Calculated properties

We ran r2SCAN+rVV10, calibrated on Sn3IrF3 (space group R-3c, #167) and found that its ¹¹⁹Sn Mössbauer isomer shift is 2.48 mm/s.
When SnSiF6 (space group R-3m) is calculated with r2SCAN, calibrated, the ¹¹⁹Sn Mössbauer isomer shift is 4.84 mm/s.